Simulation summary

According to r2SCAN meta-GGA, CdAl4Sb3AsSe [Pm, No. 6] (remark: doubtful: it includes the strain energy of another functional's geometry) has a formation energy referenced to the R3m phases of CdAl4As4Se and CdAl4Sb4Se of 16.36 meV/atom.